Compound	Symmetry	Case	Theory	Remark	Result	experiment
monoclinic Mg2ZnCl6	C2/m, No. 12	freestanding sheet, 1L	MACE-MPA-0+D3(BJ) (machine-learned potential)	-	cleaving energy 0.23 J m-2	-
alpha-WP2 (100) surface	-	14.9 Å thick film	DFT-PBE	-	⟨dNN⟩ 2.417 angstrom; separation of the film's two opposite outermost atomic planes 13.24 angstrom; minimum distance between any two atoms 2.218 angstrom	-
WMoGe2	-	(10-10) film, about 8 Å thick, with Si for the outermost Ge	DFT-PBE	-	vacuum work function 4.34 eV	-
ZrTi3O8	Cm	neutral H interstitial, 36-atom cell, from the pure elements	vdW-DF-C09	doubtful: it includes the strain energy of another functional's geometry	formation energy 0.39 eV	-
hexagonal CaCdAsBr (11-20) surface	P-6m2, No. 187	9.6 Å thick film	PBE+D3(BJ)	-	ionization energy 4.46 eV	-
rhombohedral Hg3Zn2SeTe4	R3m, No. 160	-	r2SCAN+D4	doubtful: it includes the strain energy of another functional's geometry	formation energy from the elements -0.31 eV/atom	-
MgCdZnCuO4	Pm	-	DFT-r2SCAN	-	net magnetization 0.12 μ_B/atom	-
rutile GeO2 (100) surface	-	4.5 Å thick film	DFT-r2SCAN	-	calculated energy band gap 2.95 eV	bulk GeO2 (rutile, P42/mnm): band gap 4.6 eV
tetragonal HfTiN2 (110) surface	P4/mmm, No. 123	8.8 Å thick film	DFT-PBE	-	near-Fermi-level density of states (DOS, window half-width ≈ 0.2 eV) 0.454 states/eV per atom	-
AlAs	-	thin film exposing the (10-10) face, ca. 14 Å thick	PBE+D3(BJ)	-	calculated smallest direct gap 1.707 eV	-
monoclinic LuZrPt4	C2/m, No. 12	-	DFT-PBE	-	formation energy from the elements -0.94 eV/atom	-
GeTiO4	Cmmm	(100) surface, 12.8 Å film	DFT-PBEsol	-	ionization energy 7.61 eV	-
orthorhombic Nb2WRuN3 (100) surface	Imm2, No. 44	10.5 Å thick film	DFT-PBEsol	-	surface energy 1.61 J m-2	-
orthorhombic WMoSe4	Pmma, No. 51	freestanding sheet, 1L	HSE06@PBE	-	electron affinity (EA) 3.28 eV	-
Cu	-	thin film exposing the (110) face, roughly 8 Å in thickness, outermost Cu sites occupied by Au	MS2	-	near-Fermi-level density of states (DOS, window half-width ≈ 0.2 eV) 0.326 states/eV per atom	-
MnFeB8	P2/m	(110) surface, 7.5 Å film	DFT-r2SCAN	doubtful	vacuum work function 4.89 eV	-
trigonal VMoN2	P-3m1, No. 164	Ti_Mo (site 2 of 2), 1 in every 8 substituted	DFT-PBE	-	near-Fermi-level density of states (DOS, window half-width ≈ 0.4 eV) 0.447 states/eV per atom	-
Co3Cu3Al2	R-3m	(10-10) surface, 5.8 Å film	SevenNet-l3i5 (machine-learned potential)	-	surface energy 1.91 J m-2	-
trigonal Au3AgIn	P3m1, No. 156	Sn_In, 1 in every 6 substituted	LAK	-	near-Fermi-level density of states (DOS, window half-width ≈ 0.4 eV) 0.349 states/eV per atom	-
fcc Au (311) surface	-	13.8 Å thick film	EAM (force field)	-	surface energy 0.96 J m-2	Au (fcc, Fm-3m): mean surface energy 1.4 J/m² (solid surface tension)
cubic Pd	Fm-3m, No. 225	-	PET-OMat-S (machine-learned potential)	-	longitudinal wave velocity of the polycrystalline aggregate 4.242 km/s; transverse wave speed cT in a polycrystalline solid 1.772 km/s; elastic Debye temperature θD 240.2 K	longitudinal speed of sound 4.68 km/s, transverse speed of sound 1.958 km/s (298 K, quasi-isotropic), Debye temperature 270 K (fcc)
orthorhombic Fe2CoAg	Pmmm, No. 47	-	DFT-PBE	-	incompressibility 134 GPa	-
SnGe	R-3m	-	DFT-r2SCAN	doubtful	near-Fermi-level density of states (DOS, window half-width ≈ 0.2 eV) 0.016 states/eV per atom	-
monoclinic Pt4SiGe3	Pm, No. 6	-	DFT-PBE	-	ρ_calc 12.91 g/cm3; ⟨dNN⟩ 2.490 angstrom; lattice parameter a 5.802 angstrom; cell length b 3.697 angstrom; unit cell dimension c 6.155 angstrom; conventional unit-cell parameter β 90.17 degrees	-
La2BiO2	I4/mmm	Ba substituting for La, 1 in 10	vdW-DF	doubtful: it includes the strain energy of another functional's geometry	energy of substitution 1.19 eV	-
trigonal HfTaSe4	P-3m1, No. 164	neutral V_Hf, supercell of 24 atoms	optB88-vdW	-	near-Fermi-level density of states (DOS, window half-width ≈ 0.4 eV) 0.626 states/eV per atom	-
orthorhombic Pt2Pd4GeSi2 (110) surface	Amm2, No. 38	5.2 Å thick film	DFT-r2SCAN	doubtful: it includes the strain energy of another functional's geometry	surface energy 1.49 J m-2	-
monoclinic SiSSe	Pc, No. 7	-	DFT (LDA)	-	mean nearest-neighbour (NN) distance of silicon for a coordination number of 4 2.205 angstrom	-
Pt2GeSi	P21/m	Bi substituting for Si, 1 in 8	DFT-r2SCAN	-	near-Fermi-level density of states (DOS, window half-width ≈ 0.4 eV) 0.262 states/eV per atom	-
trigonal Hf2Se3Te	P3m1, No. 156	Sb_Se (site 2 of 3), 1 in every 12 substituted	vdW-DF2	-	near-Fermi-level density of states (DOS, window half-width ≈ 0.4 eV) 0.246 states/eV per atom	-
trigonal TaPtS3Se	P3m1, No. 156	-	PBE+D3(BJ)	-	lattice parameter a 3.478 angstrom; unit cell dimension c 10.97 angstrom	-
monoclinic InGa2ScO6	Cm, No. 8	-	DFT-PBE	-	ρ_calc 5.324 g/cm3; ⟨dNN⟩ 1.962 angstrom; mean nearest-neighbour (NN) distance of scandium for a coordination number of 6 2.142 angstrom	-